Simulation summary

α-cristobalite SiO2(101) with 4.9 single silanols per nm², etch step (*O)3SiF + HCl(g) + H2O(g) → (*O)2SiClF + *OH + H2O(g) (HCl breaking the Si-O back bond, with H2O as the proton's relay), 1.63 nm² cell by rev-vdW-DF2//r2SCAN+rVV10 (remark: not checked against measurements; a proton is already shared or passed in the adsorbed state) => total adsorption energy of the two co-adsorbed reactants (negative for exothermic adsorption) -1.29 eV
(100) surface of Si₀.₅Ge₀.₅ in the 2×1 reconstruction with one H at each end of every dimer, etch step (*Si)GeF3 + HF(g) + H2O(g) → *SiH + GeF4(g) + H2O(g) (HF breaking the last Ge-Si back bond, with H2O as the proton's relay; once the site has reacted with 2 HF), scission of the 2.39 Å bond at the Ge with starting bonds Ge-F 1.73, 1.75, 1.75 Å and Ge-Si 2.39 Å, in-plane cell area 1.22 nm² by rev-vdW-DF2//r2SCAN+rVV10 (remark: not checked against measurements; one random arrangement of the alloy) => total adsorption energy of the two co-adsorbed reactants (negative for exothermic adsorption) -0.97 eV
amorphous Si₂N₂O with NH₂, OH and NH surface densities of 1.7, 3.4 and 3.4 nm⁻², respectively, etch step (*NH)(*O)SiF2 + HF(g) + H2O(g) → (*NH)SiF3 + *OH + H2O(g) (HF breaking the Si-O back bond, with H2O as the proton's relay; once the site has reacted with 1 HF), at the Si whose 1.62 Å bond ruptures, initially bound to F at 1.58 and 1.60 Å, O at 1.62 Å and N at 1.68 Å, lateral cell area 1.18 nm² by RPBE//r2SCAN+rVV10 (remark: not checked against measurements; one patch of a glass that a learned potential made; one site of one small amorphous model; the surface is metastable, as it has a lower form) => total adsorption energy of the two co-adsorbed reactants (negative for exothermic adsorption) -0.92 eV, reaction energy from separated reactants to separated products at the most favorable site found -0.83 eV
(100) face of silicon in the 2×1 reconstruction, with each dimer passivated by one NH₂ and one H and NH₂ confined to one side of the row, etch step (*Si)2(*SiH)Si(NH2) + HF(g) + HF(g) → (*Si)2(*SiH)SiF + HF(g) + NH3(g) (HF replacing NH2, with a second HF as the proton's relay), lateral cell size: 1.18 nm² by RPBE//r2SCAN+rVV10 (remark: not checked against measurements) => total adsorption energy of the two co-adsorbed reactants (negative for exothermic adsorption) -0.94 eV, net energy change from isolated reactants to isolated products -0.91 eV, reaction energy before product desorption (relative to isolated reactants) -0.71 eV, E_des (both gaseous products together) -0.20 eV
amorphous Si3N4 with 4.3 NH2 and 4.3 NH per nm², etch step (*N)3Si(NH2) + HF(g) + NH3(g) → (*N)2SiF(NH2) + *NH + NH3(g) (HF breaking the Si-N back bond, with NH3 as the proton's relay), at the Si that starts bonded to N at 1.72, N at 1.75, N at 1.77 and N at 1.77 Å, whose 1.77 Å bond breaks, 1.16 nm² cell by rev-vdW-DF2//r2SCAN+rVV10 (remark: not checked against measurements; one patch of a glass that a learned potential made; one site of one small amorphous model; the surface is metastable, as it has a lower form) => total adsorption energy of the two co-adsorbed reactants (negative for exothermic adsorption) -1.62 eV
hydrogen-terminated germanium (110) with one Ge-H bond per top-layer atom, etch step (*Ge)(*GeH)Ge(OH)2 + H2O(g) + H2O(g) → (*GeH)Ge(OH)3 + *GeH + H2O(g) (H2O breaking the Ge-Ge back bond, with a second H2O as the proton's relay; once the site has reacted with 1 H2O), lateral cell size: 1.36 nm² by HSE06-D3(BJ)//r2SCAN+rVV10 (remark: not checked against measurements) => total adsorption energy of the two co-adsorbed reactants (negative for exothermic adsorption) -0.96 eV, net energy change from isolated reactants to isolated products -0.28 eV, reaction energy before product desorption (relative to isolated reactants) -0.51 eV, E_des of the gaseous product 0.23 eV
GaN(0001), with three Cl for every four top Ga atoms, etch step *GaCl + *N + HF(g) + HF(g) → *GaCl-F + *N-H + HF(g), where F is shared with Ga and Ga (HF splitting its H-F bond over GaCl and N, with a second HF as the proton's relay), at a site where one N atom starts bonded to Ga at 1.93, Ga at 1.94, Ga at 1.95, Ga at 1.98 Å, 1.05 nm² cell by rev-vdW-DF2//r2SCAN+rVV10 (remark: not checked against measurements; other bonds change too; the polar slab has an unscreened field) => total adsorption energy of both molecules before reaction, negative if bound -0.72 eV, reaction energy from the separated reactants to the separated products, at the best site found 0.63 eV